Computed values

CoIrPt<sub>2</sub>Cu<sub>2</sub> (C2/m, no. 12), 1:1 superlattice by PBEsol → mean Co–neighbor distance (12 nearest neighbors) 2.634 Å, mean Ir–neighbor distance (12 nearest neighbors) 2.638 Å